According to r2SCAN+D4, BaCdOSe in P63mc has a static dielectric constant of 10.9. At the PBEsol+D3(BJ)-ATM level, AlIn3O4 in Amm2 shows a static dielectric constant of 10.3. At the r2SCAN level, KGaSnS4 in I-4 ((001) plane strained biaxially by -1.5%) shows a static dielectric constant of 7.3. According to PBEsol, Cu2GaAlSe3S in P1 (remark: doubtful) has a static dielectric constant of 11.5. At the PBEsol level, Mg3ZnO2S2 in C2 shows a static dielectric constant of 8.2. At the r2SCAN level, pyrochlore Lu2Ti2O7 shows a static dielectric constant of 278.0. At the r2SCAN level, Li2TiF6 in P-31m shows a static dielectric constant of 10.0. According to PBEsol, SrCu2SiS4 in I-42m has a static dielectric constant of 11.0. According to r2SCAN+D3(BJ), InGa3N4 in I-42m has a static dielectric constant of 10.8. According to LDA, NaBC in P63/mmc ((0001)-plane biaxial strain: +3%, cell clamped out of plane) has a static dielectric constant of 12.4. When unstrained ZnSe (phase not stated) is measured, the static permittivity is 9.1 (single crystal, low frequency, cubic). At the PBEsol level, wurtzite ZnSe in P63mc ((10-10) plane strained biaxially by -3%) shows a static dielectric constant of 9.7. At the PBEsol level, ThCdNAs in R-3m (remark: doubtful) shows a static dielectric constant of 26.5. At the PBEsol level, ZnHgO2 in C2/c (-3% biaxial strain in the (001) plane) (remark: doubtful) shows a static dielectric constant of 14.6. According to r2SCAN, CaBi2S2O2 in Cm has a static dielectric constant of 21.8. According to PBEsol, CsKNa2Te2 in P4mm has a static dielectric constant of 9.7. At the PBEsol level, ScY3Ga2N6 in P3m1 (remark: doubtful) shows a static dielectric constant of 14.6. According to PBEsol, MgZnK2F6 in Fm-3m has a static dielectric constant of 8.2. According to r2SCAN, CaAl2SiGeO8 in P3 has a static dielectric constant of 6.6. According to PBEsol, Pt2IBr3 in P1 ((001) plane strained biaxially by -3%) (remark: doubtful) has a static dielectric constant of 9.7. According to PBEsol, 2H-ScCuO2 in P63/mmc (+2% uniaxial deformation along [0001]) has a static dielectric constant of 13.8. According to r2SCAN, SrCu2SiS3Se in P1 has a static dielectric constant of 10.6. At the r2SCAN level, K2NaLiZn2Te4 in C222 shows a static dielectric constant of 13.9. According to r2SCAN, TlGaF6 in R-3 has a static dielectric constant of 7.5. At the r2SCAN level, NaNbSe3 in R-3 (remark: doubtful) shows a static dielectric constant of 24.0.